Compound & System & Method & Remark & Result \\
\hline
hydrogen-passivated (2×1) reconstruction of the silicon (001) surface, outside the reaction site & reaction SiH2Cl2(g) → SiHCl2* + H* (dissociative adsorption) at neighbouring atoms of two dimers in one row (bare Si and bare Si), 2.36 nm² surface cell & rev-vdW-DF2//r²SCAN+rVV10 & r2SCAN+rVV10 missed its lab check on barriers; a barrierless path may exist & energy barrier measured from the adsorbed state 0.02 eV; transition-state energy relative to the separated reactants -0.45 eV; backward reaction barrier 2.13 eV; overall energy barrier (largest rise from any state to a later one) 0.02 eV \\
amorphous SiO2 with 4.1×10¹⁴ OH/cm² & reaction O-H* + SiPh(OMe)3 → O-SiPh(OMe)2* + MeOH (SiPh(OMe)3 = trimethoxy(phenyl)silane), 1.45 nm² supercell & r²SCAN+rVV10 & this method missed its lab check on barriers; one patch of a glass that a learned potential made; the slab has a lower form & reaction barrier from the adsorbed state 1.35 eV; transition-state energy relative to the separated reactants -0.11 eV \\